Calculated properties

PBE gives the (11-20) face of CaHfO2F2 (R3m, #160) (film thickness 5.5 Å) a computed VBM–CBM gap of 4.53 eV.